[DFT-PBEsol] α-cristobalite SiO2(101) slab bearing 4.9 single silanols (≡Si-OH) per square nanometer of surface, band of the antisymmetric N-H stretch of NH2 bonded to Hf and N (one mode per cell) at the reacting site after the step O-HfCl3* + N2H4 → O-HfCl2(NHNH2)* + HCl (earlier: HfCl4 binds at O-H and loses Cl as HCl), 1.6 nm² surface cell (remark: such values missed their lab check in r2SCAN+rVV10; the product may have lower forms): harmonic wavenumber = 3437 cm-1